CaLaMn4As4 (P4/mmm, tetragonal) | SevenNet-0 (machine-learned potential) (remark: without LO-TO splitting) | highest optical phonon frequency at Γ: 250 cm-1
AsTe (Fm-3m, cubic), -1% [001] uniaxial strain | MACE-MPA-0 (machine-learned potential) | E(ε) − E(0): 1.168 meV/atom | σ (uniaxial, tension positive): -1.477 GPa
Ru2Co3Ag3 (Pmm2, orthorhombic) | SevenNet-l3i5 (machine-learned potential) | bulk modulus: 126 GPa
C22H12S4 (P-1, triclinic) | DD-RSH-CAM+SOC | computed minimum direct band gap: 3.109 eV
Mg2Zn5S4Se3 (R3m, rhombohedral) | r2SCAN | E_f: -1.08 eV/atom
Sn2GePb5 (Imm2, orthorhombic) | r2SCAN | atomic volume: 37.8 A^3/atom
Ag2Te2Se (C2/m, monoclinic), -4.5% equibiaxial strain in (001), other strain components zero | HSE06 | DOS within ~0.2 eV of EF: 0.331 states/eV per atom
NaZr3O6 (Cm, monoclinic) | SevenNet-l3i5 (machine-learned potential) | bulk modulus: 143 GPa
HfV4C4P (I4/mmm, tetragonal) | MACE-MPA-0 (machine-learned potential) | E_f: -0.21 eV/atom
Pb2Cd2SSe3 (Cm, monoclinic) | MACE-MPA-0 (machine-learned potential) | bulk modulus: 49 GPa
PtTeO (P4/mmm) | OFR2 | DOS within ~0.4 eV of EF: 0.531 states/eV per atom
NaLiV2Se3S (C2/m, monoclinic), +3% equibiaxial strain in (001), other strain components zero | HSE06 | computed energy gap: 0.63 eV
Pt2Pd3Si4 (P3m1), at 2.5 GPa | PBEsol | atomic volume: 15.6 A^3/atom
Pb2Hg2SeTe3 (R-3m, rhombohedral) | PET-MAD-S 1.6 (machine-learned potential) | E_f: -0.28 eV/atom
phosphorus(III) fluoride (P63, hexagonal), at 1 GPa | LDA (remark: doubtful) | effective mass of electrons: 2.01 m_e
Lu4CGa2 (I4/mmm, tetragonal) | HSE06 | DOS within ~0.2 eV of EF: 0.213 states/eV per atom | modulus of rigidity (Hill average): 26.74 GPa | E_Hill: 71.42 GPa | elastic modulus C11: 172.9 GPa | elastic modulus C12: 5.81 GPa | elastic modulus C13: 45.81 GPa